Computed values

Mg<sub>4</sub>SnZnO<sub>6</sub> (C2/m)
functional: HSE
density: 4.931 g/cm³
mean distance to the nearest neighbour: 2.116 Å
lattice constant a: 16.31 Å
lattice constant b: 3.045 Å
lattice constant c: 5.375 Å
β of the conventional cell: 107.9 °

Mg<sub>3</sub>SnTe<sub>4</sub> (I-42m)
functional: r²SCAN
density: 3.980 g/cm³
mean distance to the nearest neighbour: 2.839 Å
lattice constant a: 6.658 Å
lattice constant c: 13.21 Å
mean distance from the Mg site to its 4 nearest neighbours: 2.810 Å

ScAuZnAl (F-43m)
functional: r²SCAN
density: 8.243 g/cm³
mean distance to the nearest neighbour: 2.797 Å
lattice constant a: 6.458 Å
mean distance from the Au site to its 8 nearest neighbours: 2.797 Å

TiMoSi<sub>2</sub> (Immm)
functional: GGA-PBEsol
density: 5.895 g/cm³
mean distance to the nearest neighbour: 2.530 Å
lattice constant a: 3.378 Å
lattice constant b: 4.409 Å
lattice constant c: 7.566 Å
mean distance from the Mo site to its 12 nearest neighbours: 2.740 Å

In3GaSe6 (R3)
functional: r²SCAN
density: 5.962 g/cm³
mean distance to the nearest neighbour: 2.637 Å
lattice constant a: 6.828 Å
lattice constant c: 18.38 Å
mean distance from the Se site to its 4 nearest neighbours: 2.733 Å
lab value: Ga0.5In1.5Se3 (alloy, β-In2Se3 type): density 5.42 g/cm³ (X-ray density)

InSbS (P21/m)
functional: r²SCAN
density: 5.194 g/cm³
mean distance to the nearest neighbour: 2.646 Å
lattice constant a: 4.870 Å
lattice constant b: 4.073 Å
lattice constant c: 8.964 Å
β of the conventional cell: 105.0 °

BaP<sub>2</sub>B<sub>2</sub>O<sub>7</sub> (R-3m)
functional: r²SCAN
density: 3.807 g/cm³
mean distance to the nearest neighbour: 1.610 Å
lattice constant a: 4.818 Å
lattice constant c: 21.67 Å
mean distance from the P site to its 3 nearest neighbours: 1.636 Å

Pb<sub>2</sub>CdSeTe<sub>2</sub> (Imm2)
functional: r²SCAN
density: 7.748 g/cm³
mean distance to the nearest neighbour: 3.052 Å
lattice constant a: 4.413 Å
lattice constant b: 6.314 Å
lattice constant c: 13.25 Å
mean distance from the Cd site to its 6 nearest neighbours: 3.039 Å

CaNiCu (Imma)
functional: r²SCAN
density: 5.670 g/cm³
mean distance to the nearest neighbour: 2.697 Å
lattice constant a: 5.074 Å
lattice constant b: 5.180 Å
lattice constant c: 7.236 Å
mean distance from the Cu site to its 12 nearest neighbours: 2.784 Å

TaNb3Mo4 (Pmm2)
functional: r²SCAN
density: 10.28 g/cm³
mean distance to the nearest neighbour: 2.632 Å
lattice constant a: 5.110 Å
lattice constant b: 5.125 Å
lattice constant c: 5.204 Å
mean distance from the Nb site to its 14 nearest neighbours: 2.992 Å

Ba2La2Ag2SeS5 (Cm)
functional: r²SCAN
density: 5.126 g/cm³
mean distance to the nearest neighbour: 2.838 Å
lattice constant a: 18.13 Å
lattice constant b: 4.244 Å
lattice constant c: 8.745 Å
β of the conventional cell: 104.0 °

InCu (Pmma)
functional: r²SCAN
density: 8.626 g/cm³
mean distance to the nearest neighbour: 2.701 Å
lattice constant a: 4.359 Å
lattice constant b: 3.143 Å
lattice constant c: 5.013 Å
mean distance from the In site to its 12 nearest neighbours: 2.935 Å

Mo3Au2 (I4/mmm)
functional: r²SCAN
density: 13.77 g/cm³
mean distance to the nearest neighbour: 2.704 Å
lattice constant a: 3.346 Å
lattice constant c: 14.68 Å
mean distance from the Mo site to its 14 nearest neighbours: 2.939 Å

Na<sub>2</sub>CuAsSe<sub>4</sub> (I-42m)
functional: r²SCAN
density: 3.921 g/cm³
mean distance to the nearest neighbour: 2.490 Å
lattice constant a: 5.599 Å
lattice constant c: 13.52 Å
mean distance from the Se site to its 2 nearest neighbours: 2.403 Å

In2ZrCl6 (P-3m1)
functional: r2SCAN+rVV10
density: 3.636 g/cm³
mean distance to the nearest neighbour: 2.639 Å
lattice constant a: 7.021 Å
lattice constant c: 5.708 Å
mean distance from the Cl site to its first shell of neighbours: 2.467 Å

Sr<sub>2</sub>SeF<sub>2</sub> (I4/mmm)
functional: r²SCAN
density: 4.709 g/cm³
mean distance to the nearest neighbour: 2.636 Å
lattice constant a: 3.987 Å
lattice constant c: 12.96 Å
mean distance from the Sr site to its 4 nearest neighbours: 2.459 Å

Ba3Se2Te (P-3m1)
functional: GGA-PBEsol
density: 5.184 g/cm³
mean distance to the nearest neighbour: 3.317 Å
lattice constant a: 4.717 Å
lattice constant c: 11.60 Å
mean distance from the Ba site to its 6 nearest neighbours: 3.341 Å

strontium phosphide (C2/m)
functional: HSE
density: 3.310 g/cm³
mean distance to the nearest neighbour: 2.994 Å
lattice constant a: 18.27 Å
lattice constant b: 4.712 Å
lattice constant c: 11.49 Å
β of the conventional cell: 98.76 °
lab value: Sr3P2 (phase not stated): density 2.68 g/cm³

Mg<sub>2</sub>NiPd (Fm-3m)
functional: r²SCAN
density: 6.011 g/cm³
mean distance to the nearest neighbour: 2.676 Å
lattice constant a: 6.181 Å
mean distance from the Pd site to its 8 nearest neighbours: 2.676 Å

C15 NbCo<sub>2</sub> (Fd-3m), +1% equibiaxial strain in (001)
functional: r²SCAN
density: 9.315 g/cm³
mean distance to the nearest neighbour: 2.491 Å
shortest distance from Nb to its first shell of neighbours: 2.752 Å
longest distance from Nb to its first shell of neighbours: 2.901 Å
strain normal to the (001) plane: -0.889 %

Ti2SnS5Te (P1)
functional: r2SCAN+D3(BJ)
density: 4.112 g/cm³
mean distance to the nearest neighbour: 2.452 Å
lattice constant a: 6.117 Å
lattice constant b: 6.293 Å
lattice constant c: 6.970 Å
mean distance from the Ti site to its 5 nearest neighbours: 2.428 Å

Sr<sub>3</sub>Au<sub>2</sub>Mg<sub>2</sub>P<sub>4</sub> (P-3m1)
functional: r²SCAN
density: 5.393 g/cm³
mean distance to the nearest neighbour: 2.730 Å
lattice constant a: 4.327 Å
lattice constant c: 15.75 Å
mean distance from the Au site to its 3 nearest neighbours: 2.498 Å

MoAgCu2 (Pmm2)
functional: r²SCAN
density: 9.726 g/cm³
mean distance to the nearest neighbour: 2.578 Å
lattice constant a: 2.578 Å
lattice constant b: 4.510 Å
lattice constant c: 4.860 Å
mean distance from the Mo site to its 12 nearest neighbours: 2.728 Å

ordered MoS<sub>0.5</sub>SeTe<sub>0.5</sub> (P3m1)
functional: r2SCAN+rVV10
density: 6.693 g/cm³
mean distance to the nearest neighbour: 2.532 Å
lattice constant a: 3.341 Å
lattice constant c: 13.08 Å
mean distance from the Mo site to its 6 nearest neighbours: 2.563 Å

TlCu3S2 (P-3m1)
functional: r²SCAN
density: 5.503 g/cm³
mean distance to the nearest neighbour: 2.355 Å
lattice constant a: 5.212 Å
lattice constant c: 5.890 Å
mean distance from the Tl site to its 6 nearest neighbours: 3.315 Å

AgAl<sub>3</sub>Sb<sub>2</sub>Te<sub>2</sub> (P-4m2)
functional: r²SCAN
density: 4.734 g/cm³
mean distance to the nearest neighbour: 2.681 Å
lattice constant a: 4.355 Å
lattice constant c: 12.72 Å
mean distance from the Sb site to its 4 nearest neighbours: 2.668 Å

Sc<sub>2</sub>HfN<sub>2</sub> (R-3m)
functional: GGA-PBEsol
density: 7.095 g/cm³
mean distance to the nearest neighbour: 2.205 Å
lattice constant a: 3.193 Å
lattice constant c: 23.57 Å
mean distance from the Hf site to its 6 nearest neighbours: 2.256 Å

Cs<sub>2</sub>SI<sub>4</sub>Br<sub>2</sub> (I4/mmm)
functional: r²SCAN
density: 4.413 g/cm³
mean distance to the nearest neighbour: 2.954 Å
lattice constant a: 7.964 Å
lattice constant c: 11.45 Å
mean distance from I to its nearest neighbour: 2.753 Å

Sn<sub>5</sub>C<sub>3</sub>Si<sub>2</sub> (Cm)
functional: r²SCAN
density: 5.634 g/cm³
mean distance to the nearest neighbour: 2.100 Å
lattice constant a: 12.61 Å
lattice constant b: 3.833 Å
lattice constant c: 9.387 Å
β of the conventional cell: 117.0 °

Rb3Sc3Te4Se2 (C2/m)
functional: r²SCAN
density: 4.567 g/cm³
mean distance to the nearest neighbour: 3.007 Å
lattice constant a: 7.324 Å
lattice constant b: 12.72 Å
lattice constant c: 8.646 Å
β of the conventional cell: 106.9 °

Zn<sub>6</sub>SSe<sub>2</sub>Te<sub>3</sub> (P3m1)
functional: r²SCAN
density: 5.323 g/cm³
mean distance to the nearest neighbour: 2.485 Å
lattice constant a: 4.134 Å
lattice constant c: 20.34 Å
mean distance from the Zn site to its 4 nearest neighbours: 2.538 Å

AlGa2PBi2 (I-4m2)
functional: r²SCAN
density: 6.139 g/cm³
mean distance to the nearest neighbour: 2.588 Å
lattice constant a: 4.265 Å
lattice constant c: 18.30 Å
mean distance from the Bi site to its 4 nearest neighbours: 2.701 Å